1. Au3Ag4 in I4/mmm, tetragonal: HSE12s DOS within ~0.2 eV of EF 0.228 states/eV per atom
2. PdAuCu3 in C2/c, monoclinic: DFT-PBEsol DOS within ~0.2 eV of EF 0.310 states/eV per atom
3. V6Al2C in Immm, orthorhombic: MS1 DOS within ~0.2 eV of EF 0.566 states/eV per atom
4. Nb2Si3C5 in I-4m2, tetragonal, -3.6% biaxial strain in the (001) plane: hybrid DFT (HSE06) DOS within ~0.2 eV of EF 0.163 states/eV per atom
5. V2Ni2Au in P4/mbm, tetragonal: DFT-PBEsol DOS within ~0.2 eV of EF 0.898 states/eV per atom
6. Sc2InSe in R3m, on the lattice of Sc2InS: DFT (r2SCAN) DOS within ~0.2 eV of EF 0.577 states/eV per atom, average electron speed at the Fermi level 3.684 10⁵ m/s
7. BaSrRhSn in R3m: LAK DOS within ~0.2 eV of EF 0.963 states/eV per atom, average electron speed at the Fermi level 3.025 10⁵ m/s
8. CeIrAl4Ga2 in P4/mmm, tetragonal, on the lattice of CeIrAl4Si2: PBEsol+SOC (remark: doubtful: the average over energy may be far from the value at the Fermi level itself, and can even change the other way) DOS within ~0.2 eV of EF 0.889 states/eV per atom
9. HfInS2 in R-3m, rhombohedral: MS1 DOS within ~0.2 eV of EF 0.397 states/eV per atom, average electron speed at the Fermi level 6.220 10⁵ m/s
10. IrSn8 in P-62m, hexagonal: r2SCAN+rVV10 DOS within ~0.2 eV of EF 0.459 states/eV per atom
11. Cr3Pt5 in P4/mmm: r2SCAN+rVV10 DOS within ~0.2 eV of EF 0.917 states/eV per atom, spin polarisation near the Fermi level 58.60 %, maximum local spin moment 3.172 Bohr magnetons
12. MnP-type RhGe, +2.25% shear strain between [010] and [001]: DFT-PBEsol DOS within ~0.2 eV of EF 0.451 states/eV per atom, strain energy 1.937 meV atom⁻¹, shear stress σs 1.850 GPa
13. VTiSi4 in F222, orthorhombic, +1.5% biaxial strain in the (001) plane: DFT (r2SCAN) DOS within ~0.2 eV of EF 0.317 states/eV per atom, strain energy 6.386 meV atom⁻¹, mean biaxial stress (tension positive) 5.001 GPa
14. Pt3Ag5 in Cmmm, orthorhombic, +4.5% shear strain between [100] and [010]: TM DOS within ~0.2 eV of EF 0.460 states/eV per atom
15. Mg2NbO3 in P-3m1: DFT (r2SCAN) DOS within ~0.2 eV of EF 0.159 states/eV per atom
16. Cu3BiS4 in P-43m, cubic: DFT (r2SCAN) DOS within ~0.2 eV of EF 0.590 states/eV per atom
17. Co2Pd2Ni in I4mm: optPBE-vdW DOS within ~0.2 eV of EF 1.104 states/eV per atom, spin polarisation near the Fermi level -63.13 %, maximum local spin moment 1.753 Bohr magnetons
18. Ga4P3N in Pm-3m, cubic, on the lattice of Ga4As3N: BEEF-vdW (remark: doubtful) DOS within ~0.2 eV of EF 0.602 states/eV per atom
19. TaCo in P4/mmm, tetragonal: r2SCAN+SOC (remark: not the ground state) DOS within ~0.2 eV of EF 0.296 states/eV per atom, maximum local spin moment 1.670 Bohr magnetons, largest single-atom μ_orb (magnitude) 0.096 Bohr magnetons
20. Zr6Ge2N in P-31m, trigonal, +2% biaxial strain in the (11-20) plane: MS-B86bl DOS within ~0.2 eV of EF 0.834 states/eV per atom
21. PbHg4S5 in I4/mmm, tetragonal, at 0.5 GPa: DFT-PBEsol DOS within ~0.2 eV of EF 0.318 states/eV per atom
22. Sr4Ni3As in Pmm2, orthorhombic: DFT (r2SCAN) DOS within ~0.2 eV of EF 0.534 states/eV per atom
23. YPd5Al4 in P4/mmm, tetragonal, +1.5% uniaxial strain along [100]: vdW-DF2 (remark: doubtful) DOS within ~0.2 eV of EF 0.399 states/eV per atom
24. SnGe in P63/mmc: DFT (r2SCAN) DOS within ~0.2 eV of EF 0.501 states/eV per atom, average electron speed at the Fermi level 10.13 10⁵ m/s